DFT results

According to r²SCAN, a Ga atom (bonded to 4 O at 1.81 to 1.88 Å) (the 4th highest in coupling of 4 such) in a-InGaZnO4 (low density, 5.24 g/cc) (quenched structure 3, no defects) (remark: such values missed their lab check; a learned potential made the glass) has a quadrupole coupling C_Q of ⁷¹Ga of -12.5 MHz and a field-gradient asymmetry η of 0.75.